[LAK + Landauer transport] S substituting for Si at the (011) twin boundary in C54 TiSi2, 0.88 solute atoms per nm², with a the shortest axis and c the longest (remark: the same calculation in r2SCAN missed its lab check on pure metals' clean boundaries; the solute hardly binds there; the solute's site lies off the boundary plane; may not be converged): specific resistance added to the clean boundary's = 0.084 fΩ m², specific resistance = 0.898 fΩ m², mean electron reflection probability = 35.6 %, Landauer conductance per area = 0.3964 ×10¹⁵ S/m²
[LAK + Landauer transport] Cl-decorated Σ9 (221)[1-10] symmetric tilt grain boundary in fcc Rh, substituting for Rh, 1.15 solute atoms per nm² (remark: the same calculation in r2SCAN missed its lab check on pure metals' clean boundaries; may not be converged): specific resistance added to the clean boundary's = 0.039 fΩ m², specific resistance = 0.435 fΩ m², mean electron reflection probability = 49.7 %, Landauer conductance per area = 1.143 ×10¹⁵ S/m²
[PBEsol + Landauer transport] RuAl (CsCl-type) Σ9[1-10](221) STGB with Cl on Ru sites, 1.25 solute atoms per nm² (remark: the same calculation in r2SCAN missed its lab check on pure metals' clean boundaries; may not be converged): specific resistance added to the clean boundary's = 0.29 fΩ m², specific resistance = 1.11 fΩ m², mean electron reflection probability = 60.4 %, Landauer conductance per area = 0.5449 ×10¹⁵ S/m²
[PBEsol + Landauer transport] hcp Ru asymmetric 86° GB (8 -9 1 5)/(4 -3 -1 -15) with interstitial O, site ranked 58 of 143 from the most stable by a learned potential, 0.97 solute atoms per nm² (remark: the same calculation in r2SCAN missed its lab check on pure metals' clean boundaries): specific resistance added to the clean boundary's = 0.056 fΩ m², specific resistance = 0.872 fΩ m², mean electron reflection probability (incident from the (8 -9 1 5) grain) = 55.9 %, mean electron reflection probability (incident from the (4 -3 -1 -15) grain) = 61.6 %, Landauer conductance per area = 0.6736 ×10¹⁵ S/m²
[PBEsol + Landauer transport] nitrogen at a Σ3 (112)[1-10] symmetrical tilt grain boundary in face-centered cubic copper, interstitial, 1.6 solute atoms per nm² (remark: the same calculation in r2SCAN missed its lab check on pure metals' clean boundaries; may not be converged): specific resistance added to the clean boundary's = 0.254 fΩ m², specific resistance = 0.358 fΩ m², mean electron reflection probability = 28.8 %, Landauer conductance per area = 0.8033 ×10¹⁵ S/m²
[PBEsol + Landauer transport] MoSi2 (C11b structure) with Si replaced by Ti at the (112)[1-10] STGB, 1.22 solute atoms per nm² (remark: the same calculation in r2SCAN missed its lab check on pure metals' clean boundaries; may not be converged; sensitive to the cell, as the crystal has few channels): specific resistance added to the clean boundary's = -2.5 fΩ m², specific resistance = 11.2 fΩ m², mean electron reflection probability = 61.7 %, Landauer conductance per area = 0.05526 ×10¹⁵ S/m²
[r²SCAN + Landauer transport] interstitial-O-containing asymmetric Σ27 GB in bcc Mo, planes (1 -4 1)/(-11 -4 5), misorientation angle 35.4°, site ranked 36 of 87 from the most stable by a learned potential, 0.79 solute atoms per nm² (remark: this method missed its lab check on pure metals' clean boundaries): specific resistance added to the clean boundary's = 0.051 fΩ m², specific resistance = 0.996 fΩ m², mean electron reflection probability (incident from the (1 -4 1) grain) = 55.2 %, mean electron reflection probability (incident from the (-11 -4 5) grain) = 54.5 %, Landauer conductance per area = 0.5507 ×10¹⁵ S/m²
[r²SCAN + Landauer transport] Cl substituting for Ni at the Σ5 (310)[001] symmetric tilt grain boundary in CsCl-type NiAl, 1.29 solute atoms per nm² (remark: this method missed its lab check on pure metals' clean boundaries): specific resistance added to the clean boundary's = 0.223 fΩ m², specific resistance = 0.797 fΩ m², mean electron reflection probability = 44.4 %, Landauer conductance per area = 0.5569 ×10¹⁵ S/m²